DFT results

r2SCAN+rVV10 predicts that tetragonal Ba-Pt-Au-Bi compound Ba2Pt3AuBi4 [P-4m2] has a plasma frequency of 3.86 eV, a rms Fermi velocity of 5.66 ×10⁵ m/s, a resistivity times mean free path of 20.3 ×10⁻¹⁶ Ω m², a lowest plasma frequency of 2.38 eV, a highest plasma frequency of 4.42 eV and a resistivity times mean free path along best axis of 16.1 ×10⁻¹⁶ Ω m².
r²SCAN gives Sr2Cu4SbAs3 [P-4m2] an electrons per atom (filled shells, As 4s) of 1.8, a band centre from the Fermi level (filled shells, As 4s) of -11.15 eV, an electrons per atom (filled shells, As 4p) of 4.3 and a band centre from the Fermi level (filled shells, As 4p) of -3.30 eV.
r²SCAN predicts that orthorhombic Hf-Rh-Pd compound Hf4RhPd [Cmmm] has a field gradient Vzz (Rh) of -3.45 ×10²¹ V/m², a field gradient's asymmetry (Rh) of 0.02, a field gradient Vzz (Pd) of -5.67 ×10²¹ V/m², a field gradient's asymmetry (Pd) of 0.00, a quadrupole coupling size (Pd) of 90.5 MHz and a highest NQR line (Pd) of 27.1 MHz.
r²SCAN gives orthorhombic Pd4SiAs [Pnma] an electrons per atom (filled shells, As 4p) of 3.5 and a band centre from the Fermi level (filled shells, As 4p) of -4.66 eV.